Calculated properties

According to HSE06, a pair made of a substitutional W impurity at the Hf site and a substitutional Ba impurity at the Hf site (W_Hf–Ba_Hf) in monoclinic hafnium dioxide (lowest-energy configuration for each charge state) (remark: not checked against measurements) has a relaxation volume (charge 0) of 16.6 Å³, a slope of the formation energy with tensile biaxial strain in the (001) plane (charge 0) of -246 meV/% and a slope of the formation energy with tensile strain under uniaxial stress along [100] (charge 0) of -120 meV/%.